Computed values

- a-InGaZnO4 with OH (reconstructed), OH → Br at 1.7 nm⁻², recoil ejection of Br from the surface, outward normal impulse on the bromine atom, bound to 1 surface gallium atom and recessed 0.85 Å from the highest atom, recoil energy 5.108 eV, one trajectory in a 1.16 nm² cell at 0 K: r²SCAN molecular dynamics (remark: a learned potential made the glass) normal kinetic energy of the Br atom at 14.8 fs 4.50 eV, normal kinetic energy of the Br atom at 31.3 fs 3.47 eV, normal kinetic energy of the Br atom at 49.3 fs 2.55 eV, normal kinetic energy of the Br atom at 71.8 fs 1.75 eV, normal kinetic energy of the Br atom at 98.8 fs 1.15 eV, normal kinetic energy of the Br atom at 131.8 fs 0.84 eV